DFT results

| Crystal | Symmetry | Functional | Result | experiment |
|---|---|---|---|---|
| Nb2V3Ni intermetallic | R-3m | DFT (r2SCAN) | EFG tensor eigenvalue Vzz for Nb -2.69 ×10²¹ V/m²; quadrupole asymmetry parameter for niobium 0.00; size of the Nb NMR quadrupolar coupling CQ 20.8 MHz; highest-frequency Nb NQR line 3.47 MHz; EFG tensor eigenvalue Vzz for V -2.96 ×10²¹ V/m²; quadrupole asymmetry parameter for vanadium 0.49 | - |
| Sc3Fe4Si4 (scandium iron silicide) | Immm | DFT (r2SCAN) | net magnetization 0.00 μ_B/atom | - |
| RhZn6 intermetallic | Cmmm | DFT (r2SCAN) | Rh–Zn nearest-neighbor distance 2.58 Å; nearest-neighbour Zn–Zn distance 2.58 Å | - |
| SrCa2Ga2Si2 (strontium calcium gallium silicide) | Immm | DFT (r2SCAN) | DOS at the Fermi level 0.23 per eV per atom | - |
| PrMgSn intermetallic | Pnma | DFT (r2SCAN) | 5d-projected local density of states at the Fermi level per eV per praseodymium atom 0.96; 5s-projected local density of states at the Fermi level per eV per tin atom 0.012; 5p-projected local density of states at the Fermi level per eV per tin atom 0.14 | - |
| cubic potassium hexachlorostannate | - | r²SCAN+rVV10 | shear elastic modulus 10.3 GPa; Young's modulus E 26.3 GPa; Poisson's ratio σ 0.28; theoretical density 2.82 g/cm3; bulk modulus B 19.8 GPa; universal anisotropic index 0.58 | density 2.71 g/cm³ (cubic), bulk modulus 14.3 GPa |
| Cm2AsSe | R-3m | r²SCAN+rVV10 | enthalpy of formation -1.83 eV/atom | - |
| TlGdW2O8 (thallium gadolinium tungsten oxide) | P-3m1 | DFT (r2SCAN) | cell volume per atom 19.9 Å³ per atom | - |